First-principles data

* TiAlN2 [I41/amd, no. 141], bromine trapped by the nitrogen vacancy, Br adjacent to 3 Al, 3 Ti, 10 N: DFT-r2SCAN lowest of the three local vibrational mode energies of Br (host atoms fixed) 28 meV, second-lowest of the three local vibrational mode energies of Br (host atoms fixed) 33 meV, highest of the three localised-mode energies of bromine (frozen host) 38 meV